Computed values

Task: estimate the r2SCAN result for BaSc2S3 in P-3m1.
Answer: volume 21.5 Å³ per atom

Q: What does r2SCAN give for Rh₆PtSn in C2/m, no. 12?
A: The states at the Fermi level per eV per atom of its element (Rh 4d) is 1.56, the states at the Fermi level per eV per atom of its element (Pt 5d) is 1.23, the states at the Fermi level per eV per atom of its element (Sn 5s) is 0.026 and the states at the Fermi level per eV per atom of its element (Sn 5p) is 0.15.

Task: estimate the r2SCAN+rVV10 result for Ba₅SiSb₂ in Pnma, no. 62.
Answer: bulk over shear modulus 1.61, longitudinal sound speed 3.15 km/s, transverse sound speed 1.84 km/s, mean sound speed 2.04 km/s, Debye temperature 177 K and minimum lattice thermal conductivity 0.32 W/(m K)

Q: What does r2SCAN+U shifted to the HSE06 gap give for KWO(P2O7) in P21/c?
A: The onset of direct absorption at 1 per μm is 5.11 eV, the theoretical onset above band gap is 2.20 eV, the onset of direct absorption at 10 per μm is 5.38 eV, the direct absorption at 589 nm is 0.00 per μm and the efficiency of an ideal solar cell 0.5 μm thick by direct absorption is 1.2 %.